First-principles data

r2SCAN meta-GGA predicts that In₄NP₂As [C2] has a ΔE relative to the Pmm2 ordered structure (29% unlike pairs) of -26.94 meV per atom.